DFT results

Compound & Symmetry & Case & Method & Remark & Result \\
\hline
VMo$_{3}$Ga$_{2}$C$_{2}$ & P3m1 & neutral Mo antisite on the vanadium site (Mo$_{\mathrm{V}}$), 32-atom host supercell & HSE06 hybrid DFT & - & near-Fermi-level density of states (DOS, window half-width ≈ 0.4 eV) 0.443 states/eV per atom \\
LuTlPo$_{2}$ & R$\bar{3}$m & (11$\bar{2}$0) surface, 4.4 Å thick film & HSE06 hybrid DFT & - & conduction band minimum below the vacuum level 3.2 eV \\
Sn$_{2}$TiO$_{4}$ & P4$_{2}$/mbc & substitutional Ir on the Sn site (IrSn), 1/8 substitution & r2SCAN meta-GGA & - & substitution energy 4.4 eV \\
Cs2LiCrBr6 & P-3m1 & (11-20) surface, 11.2 Å film & BLYP & - & conduction band minimum below the vacuum level 4.2 eV \\
SiO2 & P6322 & Fe substituting for Si, 1 in 12 & DFT (PBEsol) & - & substitution energy 6.9 eV \\
Rb$_{2}$PoCl$_{6}$ & I4/m & (101) surface, 6.0 Å thick film & DFT-LDA & - & conduction band minimum below the vacuum level 3.6 eV \\
Cd3Zn2SeTe4 & I-4m2 & - & Stillinger-Weber (force field) & - & V/N 30 Å³ per atom \\
Mg2Co2Ge & C2/m & Zn substituting for Ge, 1 in 6 & DFT (PBEsol) & doubtful & total magnetic moment per cell 0.000 μB; maximum local spin moment 0.000 μB \\
Ca$_{3}$PBr$_{2}$Cl & P4/mmm & - & DFT (PBEsol) & - & bulk elastic modulus 41 GPa \\
WAlO4 & Cmmm & (100) surface, 15.9 Å film & SCAN+rVV10 & doubtful: it includes the strain energy of another functional's geometry & surface energy γ 2.8 J m⁻² \\
Co10NiCu & P3m1 & - & HSE06 hybrid DFT & doubtful: it includes the strain energy of another functional's geometry & formation energy per atom 0.0 eV atom⁻¹ \\
NaAuC2 & P4/mmm & (110) surface, 7.9 Å film & HSEsol & - & theoretical minimum direct energy gap 2.440 eV \\
Co$_{2}$PtNi$_{3}$ & Amm2 & (010) surface, 3.9 Å thick film & HSEsol & doubtful: the run may have ended in a false, metastable or unconverged electronic or spin state & magnetic moment 1.3 Bohr magnetons per atom \\
ordered Sn$_{1.5}$Ge$_{2.5}$C & Imm2 & substitutional P on the Ge site (PGe) (next to 2 Ge and 2 Sn), 1/25 substitution & optPBE-vdW & - & near-Fermi-level density of states (DOS, window half-width ≈ 0.4 eV) 0.204 states/eV per atom \\
Ta$_{2}$Ti$_{3}$WMo$_{10}$ & Pmmm & - & r2SCAN meta-GGA & - & crystallographic density D$_{x}$ 10.78 g cm⁻³; mean nearest-neighbour distance 2.732 angstrom; lattice constant a 6.330 angstrom; length of lattice vector b 6.331 angstrom; c 6.335 angstrom; mean nearest-neighbour (NN) distance of tungsten for a coordination number of 8 2.723 angstrom \\
ordered Ta$_{0.8}$Nb$_{0.2}$Ir & P4/mmm & (101) surface, 11.3 Å thick film & DFT (PBEsol) & - & theoretical bandgap 0.0 eV \\
HfAlC$_{2}$ & P4/mmm & substitutional Sn on the Al site (SnAl), 1/8 substitution & HSE06 hybrid DFT & - & substitution energy 1.4 eV \\
MgZnCdSe$_{2}$Te & Cmc2$_{1}$ & - & PBEsol+D3 & - & effective mass of electrons 0.11 mₑ \\
TaMo7 & R-3m & V substituting for Mo (site 2 of 4), 1 in 28 & DFT (PBEsol) & - & near-Fermi-level density of states (DOS, window half-width ≈ 0.4 eV) 0.517 states/eV per atom \\
Li$_{2}$OsCl$_{6}$ & R$\bar{3}$ & - & r²SCAN+rVV10 & - & lattice constant a 6.159 angstrom; c 17.06 angstrom \\
AlGeTe$_{3}$ & P$\bar{3}$1m & ultrathin sheet, 2L & r²SCAN-L & - & theoretical bandgap 1.4 eV \\
Ta$_{3}$Mo & C2/m & (100) surface, 9.2 Å thick film & DFT (PBEsol) & - & surface energy γ 2.7 J m⁻² \\
iridium diphosphide & P2$_{1}$/c & (010) surface, 14.5 Å thick film & DFT-LDA & - & work function Φ 5.3 eV \\
Cr$_{4}$AuGaC$_{2}$ & P$\bar{6}$m2 & (11$\bar{2}$0) surface, 7.1 Å thick film & r2SCAN meta-GGA & doubtful & magnetic moment 0.9 Bohr magnetons per atom \\